Computed values

1. gaseous SiHFBr2, name: dibromofluorosilane: binary-encounter-Bethe (BEB) theory on Hartree-Fock orbitals with an ωB97M-V threshold (remark: not checked against measurements) total electron impact ionisation cross-section at 12 eV 0.124 Å², total electron impact ionisation cross-section at 15 eV 1.51 Å², total electron impact ionisation cross-section at 20 eV 4.13 Å², total electron impact ionisation cross-section at 30 eV 7.71 Å², total electron impact ionisation cross-section at 50 eV 10.5 Å², total electron impact ionisation cross-section at 70 eV 11.0 Å²